[DFT-r2SCAN] α2-Ti3Al: current spin polarization (I_maj − I_min)/(I_maj + I_min) = 0.00 %, ω_p,min over all directions = 1.64 eV, ħω_p (largest principal component) = 3.15 eV, ρ × λ = 26.3 10⁻¹⁶ Ω m², ρλ figure of merit along the optimum axis = 14.2 10⁻¹⁶ Ω m², ρλ figure of merit along the least favorable axis = 45.9 10⁻¹⁶ Ω m²
[r2SCAN+rVV10] hafnium beryllium silicide HfBeSi (P-6m2, no. 187): current spin polarization (I_maj − I_min)/(I_maj + I_min) = 0.00 %, root mean square Fermi velocity = 6.49 10⁵ m/s, ω_p,min over all directions = 2.67 eV, ρ × λ = 44.8 10⁻¹⁶ Ω m², ρλ figure of merit along the optimum axis = 42.2 10⁻¹⁶ Ω m², ρλ figure of merit along the least favorable axis = 46.2 10⁻¹⁶ Ω m²
[DFT-r2SCAN] strontium zirconium niobium oxide Sr2ZrNbO6 (C2/m, no. 12): current spin polarization (I_maj − I_min)/(I_maj + I_min) = 0.00 %, ω_p,min over all directions = 3.14 eV, ħω_p (largest principal component) = 3.36 eV, ρ × λ = 21.5 10⁻¹⁶ Ω m², ρλ figure of merit along the optimum axis = 20.6 10⁻¹⁶ Ω m², ρλ figure of merit along the least favorable axis = 22.6 10⁻¹⁶ Ω m²
[DFT-r2SCAN] CsRh2P2 (I4/mmm): current spin polarization (I_maj − I_min)/(I_maj + I_min) = 0.00 %, ω_p,min over all directions = 1.12 eV, ħω_p (largest principal component) = 4.07 eV, ρ × λ = 26.4 10⁻¹⁶ Ω m², ρλ figure of merit along the optimum axis = 18.3 10⁻¹⁶ Ω m², ρλ figure of merit along the least favorable axis = 242.2 10⁻¹⁶ Ω m²
[DFT-r2SCAN] copper telluride Cu5Te4 (P3m1, no. 156): current spin polarization (I_maj − I_min)/(I_maj + I_min) = 0.00 %, ω_p,min over all directions = 1.91 eV, ħω_p (largest principal component) = 3.30 eV, ρ × λ = 32.8 10⁻¹⁶ Ω m², ρλ figure of merit along the optimum axis = 26.0 10⁻¹⁶ Ω m², ρλ figure of merit along the least favorable axis = 68.5 10⁻¹⁶ Ω m²
[r2SCAN+rVV10] MoO2F (P4/mmm, no. 123): current spin polarization (I_maj − I_min)/(I_maj + I_min) = 0.00 %, root mean square Fermi velocity = 8.17 10⁵ m/s, ω_p,min over all directions = 0.22 eV, ρ × λ = 20.0 10⁻¹⁶ Ω m², ρλ figure of merit along the optimum axis = 13.3 10⁻¹⁶ Ω m², plasma frequency for light polarized along a = 5.49 eV
[DFT-r2SCAN] intermetallic NbW3 (Pm-3n, no. 223): current spin polarization (I_maj − I_min)/(I_maj + I_min) = 0.00 %, ω_p,min over all directions = 4.17 eV, ħω_p (largest principal component) = 4.17 eV, ρ × λ = 11.9 10⁻¹⁶ Ω m², ρλ figure of merit along the optimum axis = 11.9 10⁻¹⁶ Ω m², ρλ figure of merit along the least favorable axis = 11.9 10⁻¹⁶ Ω m²
[DFT-r2SCAN] hafnium tantalum carbide HfTaC2 (P4/mmm, no. 123): current spin polarization (I_maj − I_min)/(I_maj + I_min) = 0.00 %, ω_p,min over all directions = 6.44 eV, ħω_p (largest principal component) = 6.97 eV, ρ × λ = 10.0 10⁻¹⁶ Ω m², ρλ figure of merit along the optimum axis = 9.2 10⁻¹⁶ Ω m², ρλ figure of merit along the least favorable axis = 10.5 10⁻¹⁶ Ω m²
[DFT-r2SCAN] intermetallic Au4Zn3Al (R-3m, no. 166): current spin polarization (I_maj − I_min)/(I_maj + I_min) = 0.00 %, ω_p,min over all directions = 8.84 eV, ħω_p (largest principal component) = 9.04 eV, ρ × λ = 9.5 10⁻¹⁶ Ω m², ρλ figure of merit along the optimum axis = 9.3 10⁻¹⁶ Ω m², ρλ figure of merit along the least favorable axis = 10.0 10⁻¹⁶ Ω m²
[DFT-r2SCAN] skutterudite PrRu4P12: current spin polarization (I_maj − I_min)/(I_maj + I_min) = 0.00 %, ω_p,min over all directions = 1.57 eV, ħω_p (largest principal component) = 1.57 eV, ρ × λ = 52.5 10⁻¹⁶ Ω m², ρλ figure of merit along the optimum axis = 52.5 10⁻¹⁶ Ω m², ρλ figure of merit along the least favorable axis = 52.5 10⁻¹⁶ Ω m²
[DFT-r2SCAN] C11b WSi2: current spin polarization (I_maj − I_min)/(I_maj + I_min) = 0.00 %, ω_p,min over all directions = 2.62 eV, ħω_p (largest principal component) = 2.95 eV, ρ × λ = 51.5 10⁻¹⁶ Ω m², ρλ figure of merit along the optimum axis = 45.4 10⁻¹⁶ Ω m², ρλ figure of merit along the least favorable axis = 55.3 10⁻¹⁶ Ω m²
[r2SCAN+D4] SbTe2 (P-3m1, no. 164): current spin polarization (I_maj − I_min)/(I_maj + I_min) = 0.00 %, root mean square Fermi velocity = 5.91 10⁵ m/s, plasma frequency for light polarized along a = 4.57 eV, b-axis plasma frequency = 4.57 eV, plasma energy along the c direction = 4.48 eV, ω_p,min over all directions = 4.48 eV
[DFT-r2SCAN] LiAl3H (P4/nmm): current spin polarization (I_maj − I_min)/(I_maj + I_min) = 0.00 %, ω_p,min over all directions = 2.07 eV, ħω_p (largest principal component) = 9.92 eV, ρ × λ = 9.4 10⁻¹⁶ Ω m², ρλ figure of merit along the optimum axis = 6.5 10⁻¹⁶ Ω m², ρλ figure of merit along the least favorable axis = 94.9 10⁻¹⁶ Ω m²
[DFT-r2SCAN] intermetallic Nb6NiIn (Pm-3, no. 200): current spin polarization (I_maj − I_min)/(I_maj + I_min) = 2 %, ω_p,min over all directions = 3.56 eV, ħω_p (largest principal component) = 3.56 eV, ρ × λ = 12.6 10⁻¹⁶ Ω m², ρλ figure of merit along the optimum axis = 12.6 10⁻¹⁶ Ω m², ρλ figure of merit along the least favorable axis = 12.6 10⁻¹⁶ Ω m²
[DFT-r2SCAN] Sc2NS (R-3m, no. 166): current spin polarization (I_maj − I_min)/(I_maj + I_min) = 0.00 %, ω_p,min over all directions = 3.37 eV, ħω_p (largest principal component) = 4.73 eV, ρ × λ = 14.5 10⁻¹⁶ Ω m², ρλ figure of merit along the optimum axis = 12.3 10⁻¹⁶ Ω m², ρλ figure of merit along the least favorable axis = 22.6 10⁻¹⁶ Ω m²
[DFT-r2SCAN] silver telluride AgTe2 (P-3m1, no. 164): current spin polarization (I_maj − I_min)/(I_maj + I_min) = 0.00 %, ω_p,min over all directions = 6.42 eV, ħω_p (largest principal component) = 7.73 eV, ρ × λ = 11.2 10⁻¹⁶ Ω m², ρλ figure of merit along the optimum axis = 9.3 10⁻¹⁶ Ω m², ρλ figure of merit along the least favorable axis = 12.4 10⁻¹⁶ Ω m²
[DFT-r2SCAN] intermetallic YPdGa2 (Cmcm, no. 63): current spin polarization (I_maj − I_min)/(I_maj + I_min) = 0.00 %, ω_p,min over all directions = 4.31 eV, ħω_p (largest principal component) = 4.62 eV, ρ × λ = 15.9 10⁻¹⁶ Ω m², ρλ figure of merit along the optimum axis = 13.8 10⁻¹⁶ Ω m², ρλ figure of merit along the least favorable axis = 17.6 10⁻¹⁶ Ω m²
[r2SCAN+rVV10] Y4Te3I (Cmmm, no. 65): current spin polarization (I_maj − I_min)/(I_maj + I_min) = 0.00 %, root mean square Fermi velocity = 4.91 10⁵ m/s, ω_p,min over all directions = 2.53 eV, ρ × λ = 22.5 10⁻¹⁶ Ω m², ρλ figure of merit along the optimum axis = 14.4 10⁻¹⁶ Ω m², ρλ figure of merit along the least favorable axis = 39.5 10⁻¹⁶ Ω m²
[DFT-r2SCAN] zirconium tantalum carbide Zr3TaC4 (Cmmm, no. 65): current spin polarization (I_maj − I_min)/(I_maj + I_min) = 0.00 %, ω_p,min over all directions = 5.20 eV, ħω_p (largest principal component) = 5.26 eV, ρ × λ = 14.9 10⁻¹⁶ Ω m², ρλ figure of merit along the optimum axis = 14.6 10⁻¹⁶ Ω m², ρλ figure of merit along the least favorable axis = 15.0 10⁻¹⁶ Ω m²
[DFT-r2SCAN] platinum germanide PtGe4 (Ccce, no. 68): current spin polarization (I_maj − I_min)/(I_maj + I_min) = 0.00 %, ω_p,min over all directions = 2.45 eV, ħω_p (largest principal component) = 3.08 eV, ρ × λ = 40.0 10⁻¹⁶ Ω m², ρλ figure of merit along the optimum axis = 32.4 10⁻¹⁶ Ω m², ρλ figure of merit along the least favorable axis = 47.1 10⁻¹⁶ Ω m²
[DFT-r2SCAN] intermetallic TaMo (P4/nmm, no. 129): current spin polarization (I_maj − I_min)/(I_maj + I_min) = 0.00 %, ω_p,min over all directions = 7.06 eV, ħω_p (largest principal component) = 7.61 eV, ρ × λ = 7.3 10⁻¹⁶ Ω m², ρλ figure of merit along the optimum axis = 7.0 10⁻¹⁶ Ω m², ρλ figure of merit along the least favorable axis = 8.2 10⁻¹⁶ Ω m²
[DFT-r2SCAN] hafnium aluminum boride HfAlB4 (P6/mmm, no. 191): current spin polarization (I_maj − I_min)/(I_maj + I_min) = 0.00 %, ω_p,min over all directions = 5.72 eV, ħω_p (largest principal component) = 5.89 eV, ρ × λ = 12.3 10⁻¹⁶ Ω m², ρλ figure of merit along the optimum axis = 12.0 10⁻¹⁶ Ω m², ρλ figure of merit along the least favorable axis = 13.0 10⁻¹⁶ Ω m²
[DFT-r2SCAN] intermetallic BaCa2 (P-3m1, no. 164): current spin polarization (I_maj − I_min)/(I_maj + I_min) = 24 %, ω_p,min over all directions = 2.37 eV, ħω_p (largest principal component) = 2.41 eV, ρ × λ = 30.9 10⁻¹⁶ Ω m², ρλ figure of merit along the optimum axis = 30.4 10⁻¹⁶ Ω m², ρλ figure of merit along the least favorable axis = 31.8 10⁻¹⁶ Ω m²
[DFT-r2SCAN] scandium titanium nitride Sc3TiN4 (Cmmm, no. 65): current spin polarization (I_maj − I_min)/(I_maj + I_min) = 0.00 %, ω_p,min over all directions = 4.68 eV, ħω_p (largest principal component) = 4.89 eV, ρ × λ = 16.1 10⁻¹⁶ Ω m², ρλ figure of merit along the optimum axis = 15.5 10⁻¹⁶ Ω m², ρλ figure of merit along the least favorable axis = 16.9 10⁻¹⁶ Ω m²